DFT results

formula & case & method & remark & result \\
\hline
OH-terminated amorphous SiO$_{2}$ (4.1 OH nm⁻²) & reaction [C2F3O2]* + MoCl5 → Cl* + [C2F3O2]MoCl4 at a full inhibitor layer of CF3COOH (bound by CF3COOH + OH* → C2O2F3* + H2O; 3.4 per nm²), less one molecule per cell,, 10 Pa gas pressure, 1.45 nm² cell & transition-state theory on HSE06-D3(BJ)//r²SCAN+rVV10 & not checked against measurements; one patch of a glass that a learned potential made; the slab has a lower form; with estimated vibrations & log10 of the rate constant of the reaction from the adsorbed state in s⁻¹ (400 °C) -3.7 \\
OH-terminated amorphous HfO$_{2}$ (6.7 OH nm⁻²) & reaction EtSH → SEt* + H* (by S-H scission; EtSH = ethanethiol), 10 Pa gas pressure, 1.19 nm² cell & transition-state theory on optB88-vdW//r²SCAN+rVV10 & r2SCAN+rVV10 missed its lab check on sticking probabilities; one patch of a glass that a learned potential made; other bonds change too; with estimated vibrations & log10 of the rate constant of the reaction from the adsorbed state in s⁻¹ (250 °C) 8.6 \\
a-Si$_{3}$N$_{4}$ with an areal density of 4.3 per nm² for NH$_{2}$ and 4.3 per nm² for NH & reaction [C6H4N3]* + Hf(NMe2)4 → NMe2* + [C6H4N3]Hf(NMe2)3 (Hf(NMe2)4 = tetrakis(dimethylamido)hafnium) at a full inhibitor layer of benzotriazole (bound by benzotriazole + NH2* → C6H4N3* + NH3; 3.4 per nm²), less one molecule per cell,, 10 Pa gas pressure, 1.16 nm² cell & transition-state theory on ωB97M-V//r²SCAN+rVV10 & not checked against measurements; from a constrained structure, not a true saddle; its edge-sharing tetrahedra may be unusually reactive; one patch of a glass that a learned potential made; the slab has a lower form; the top may be a constrained point on the way into the layer; with estimated vibrations & log10 of the rate constant of the reaction from the adsorbed state in s⁻¹ (250 °C) -8.2 \\
amorphous Al2O3 with 7.2 OH per nm² & reaction [C4H12NSi]* + Mo(cht)(CO)3 → [C4H12NSi]Mo(cht)(CO)2* + CO (Mo(cht)(CO)3 = tricarbonyl(cycloheptatriene)molybdenum) at a full inhibitor layer of bis(dimethylamino)dimethylsilane (bound by SiMe2(NMe2)2 + H* → SiC4H12N* + C2H7N; 1.8 per nm²), less one molecule per cell,, 1.11 nm² cell, gas at 10 Pa & transition-state theory on HSE06-D3(BJ)//r²SCAN+rVV10 & not checked against measurements; from a constrained structure, not a true saddle; one patch of a glass that a learned potential made; the constraint may raise the top; the slab has a lower form; with estimated vibrations & log10 of the rate constant of the reaction from the adsorbed state in s⁻¹ (250 °C) -5.3 \\